Q: What does MS2 give for ScGaBi2O6 (R3) (remark: doubtful: it includes the strain energy of another functional's geometry)?
A: The energy of mixing from ScBiO3 and GaBiO3 in the R3c structure is 0.246 meV/atom.